* CrTiSiN (R3m): GAM magnetic moment per atom 0.59 μ_B/atom